Computed values

Calculations on the reaction [C4H9Si]H* + Hf(NMe2)4 → [C4H9Si]Hf(NMe2)3* + HNMe2 (Hf(NMe2)4 = tetrakis(dimethylamido)hafnium) at a full inhibitor layer of butylsilane (bound by SiH3(nBu) → SiC4H10* + H2; 6.3 per nm²), less one molecule per cell, on clean (0001) surface of ruthenium (in-plane cell area 1.57 nm², pressure of the gas 10 Pa) with transition-state theory on r2SCAN+rVV10 (remark: not checked against measurements; from a constrained structure, not a true saddle; the final products' energy is unknown; the reference layer relaxed to a lower form; with estimated vibrations) yield a log10 of the site-normalized net reaction rate in s⁻¹ at 150 °C, with competing channels neglected of -92.7, a log10 of the site-normalized net reaction rate in s⁻¹ at 250 °C, with competing channels neglected of -76.3 and a log10 of the site-normalized net reaction rate in s⁻¹ at 350 °C, with competing channels neglected of -65.1.

With transition-state theory on ωB97M-V//r2SCAN+rVV10, we obtain for the reaction O-H* + HfCpCl3 → O-Hf(C5H5)Cl2* + HCl (HfCpCl3 = trichloro(cyclopentadienyl)hafnium) at a full inhibitor layer of (dimethylamino)trimethylsilane (bound by SiMe3(NMe2) + H* → SiC3H9* + C2H7N; 2.5 per nm²) on OH-terminated amorphous HfO2 (6.7 OH nm⁻²) (in-plane cell area 1.19 nm², pressure of the gas 10 Pa) (remark: not checked against measurements; from a constrained structure, not a true saddle; one patch of a glass that a learned potential made; with estimated vibrations) an Arrhenius parameter Ea for the rate constant from the adsorbed state at 250 °C of 1.34 eV and a log10 of the fraction of impinging molecules that react at 250 °C of -12.2.

Calculations on the reaction Hf(NMe2)4 → C8H23HfN4* + H* (by C-H scission; Hf(NMe2)4 = tetrakis(dimethylamido)hafnium) at a full inhibitor layer of 1-hexene (bound by BuCHCH2 → C6H11* + ½ H2; 3.4 per nm²) on clean (110) surface of tungsten (in-plane cell area 1.48 nm², pressure of the gas 10 Pa) with transition-state theory on optB88-vdW//r2SCAN+rVV10 (remark: not checked against measurements; the inhibitors move aside, over an unknown barrier; with estimated vibrations) yield an Arrhenius parameter Ea for the rate constant from the adsorbed state at 250 °C of 1.48 eV, a log10 of the forward rate constant from the adsorbed state (s⁻¹) at 250 °C of -5.8, a log10 of the back-reaction rate constant in s⁻¹ at 250 °C of 4.3 and a log10 of the fraction of impinging molecules that react at 250 °C of -14.9.

Calculations on the reaction HfCl4 → HfCl3* + Cl* at a full inhibitor layer of FC6H4NH2 (bound by FC6H4NH2 → C6H5NF* + ½ H2; 5.4 per nm²), less one molecule per cell, on clean (111) surface of copper (in-plane cell area 1.48 nm², pressure of the gas 10 Pa) with transition-state theory on optB88-vdW//r2SCAN+rVV10 (remark: not checked against measurements; the inhibitors move aside, over an unknown barrier; the product can fall back, so it assumes a further step that takes 1 s; the top may be a constrained point on the way into the layer; with estimated vibrations) yield a log10 of the site-normalized net reaction rate in s⁻¹ at 150 °C, with competing channels neglected of -17.1, a log10 of the site-normalized net reaction rate in s⁻¹ at 250 °C, with competing channels neglected of -16.2 and a log10 of the site-normalized net reaction rate in s⁻¹ at 350 °C, with competing channels neglected of -15.5.

With transition-state theory on rev-vdW-DF2//r2SCAN+rVV10, we obtain for the reaction O-H* + MoO2Cl2 → O-MoO2Cl* + HCl at a full inhibitor layer of trimethoxy(propyl)silane (bound by Si(nPr)(OMe)3 + H* → SiC5H13O2* + CH4O; 2.0 per nm²), less one molecule per cell, on amorphous WO3 with 4.1 OH per nm² (a model of tungsten's native oxide) (1.46 nm² cell, gas at 10 Pa) (remark: not checked against measurements; from a constrained structure, not a true saddle; one patch of a glass that a learned potential made; with estimated vibrations) an Arrhenius parameter Ea for the rate constant from the adsorbed state at 400 °C of 0.43 eV, a log10 of the forward rate constant from the adsorbed state (s⁻¹) at 400 °C of 10.0, a log10 of the back-reaction rate constant in s⁻¹ at 400 °C of 11.8 and a log10 of the fraction of impinging molecules that react at 400 °C of -2.7.

With optB88-vdW//r2SCAN+rVV10, we obtain for MoO2Cl2 adsorbed on a full inhibitor layer of butanethiol (bound by BuSH → C4H9S* + ½ H2; 5.9 per nm²), less one molecule per cell, on clean (110) surface of molybdenum (1.54 nm² supercell) (remark: not checked against measurements; it binds more strongly between the inhibitors; the adsorbed precursor is ionized, so this holds only at about one per cell) an adsorption energy of the intact molecule, negative when bound of -0.92 eV.

With transition-state theory on optB88-vdW//r2SCAN+rVV10, we obtain for MoO2Cl2 adsorbed on a full inhibitor layer of 1,3-diisopropylimidazol-2-ylidene (bound by IiPr → C9H15N2* + ½ H2; 1.7 per nm²) on bare TiN(100) (1.78 nm² cell, gas at 10 Pa) (remark: not checked against measurements; its electronic state is in doubt; with estimated vibrations) a log10 θ_mol,eq (fractional, non-reactive) at 400 °C of 0.0.

With rev-vdW-DF2//r2SCAN+rVV10, we obtain for the reaction Mo(CO)5* + H2 → Mo(CO)5(H2) (which leaves the surface) on methylated amorphous SiO2 (a model of SiOCH), with 2.8 Si-CH3 and 1.4 OH per nm², carrying the product of Mo(CO)6 → Mo(CO)5* + CO (1.45 nm² supercell) (remark: not checked against measurements; one patch of a glass that a learned potential made; the slab may have a lower form) a ΔE‡ (from the adsorbed state) of 0.46 eV, an ETS relative to the separated reactants of 0.36 eV, a ΔEr for forming the adsorbed products from the non-interacting reactants of -0.07 eV, an E(separated products) − E(separated reactants) of 0.37 eV and an energy required to desorb the gaseous product of 0.44 eV.

Calculations on the reaction N-H* + Hf(NMe2)4 → N-Hf(NMe2)3* + HNMe2 (Hf(NMe2)4 = tetrakis(dimethylamido)hafnium) at a full inhibitor layer of 1,2-ethanedithiol (bound by ethanedithiol + NH2* → C2H5S2* + NH3; 3.4 per nm²) on amorphous Si3N4 with 4.3 NH2 and 4.3 NH per nm² (1.16 nm² cell) with ωB97M-V//r2SCAN+rVV10 (remark: not checked against measurements; its edge-sharing tetrahedra may be unusually reactive; one patch of a glass that a learned potential made; the reference layer relaxed to a lower form; the slab has a lower form) yield a ΔEr for forming the adsorbed products from the non-interacting reactants of 0.55 eV.

With transition-state theory on optB88-vdW//r2SCAN+rVV10, we obtain for the reaction C6H11O* + H2O → C6H12O + OH* at a full inhibitor layer of 3-hexyne (bound by hexyne + H* → C6H11*; 2.8 per nm²) on wurtzite CoO(0001) with 5.7 bridging OH per nm² (a model of cobalt's native oxide) (1.40 nm² cell, gas at 10 Pa) (remark: r2SCAN+rVV10 missed its lab check on layers' densities and losses; a higher saddle may lie on the way; includes a rearrangement of the surface; the top comes before the co-reactant splits; this method nearly closes the oxide's gap) a log10 of the site-normalized net reaction rate in s⁻¹ at 150 °C, with competing channels neglected of -6.8, a log10 of the site-normalized net reaction rate in s⁻¹ at 250 °C, with competing channels neglected of -5.3, a log10 of the site-normalized net reaction rate in s⁻¹ at 350 °C, with competing channels neglected of -4.4 and a log10 of the site-normalized net reaction rate in s⁻¹ at 450 °C, with competing channels neglected of -3.6.